At the VASP (PBEsol, Makov-Payne) level, three-coordinated O vacancy next to Nb and La dopants in the polar phase of HfO₂ (Δμ(O) = −2 eV) shows a thermal depth of the first trapped electron of 2.36 eV, a relaxation energy (1st e⁻) of 0.794 eV, an effective U of 0.794 eV and a binding energy E_b of 0.400 eV.

At the DFT code (r2SCAN, Freysoldt) level, fourfold-coordinated F next to Si in ZrO₂ at Δμ(O) = −1 eV shows a thermal depth of the first trapped electron of 0.279 eV and a vertical excitation energy of the first trapped electron to the conduction band edge of 2.40 eV.

At the VASP (PBEsol, Makov-Payne) level, vacancy (CN = 4 site) neighboring Al and Mg (Y₂O₃ host, Δμ(O) = −4 eV) shows a thermal depth of the first trapped electron of 0.834 eV and an effective U of 0.299 eV.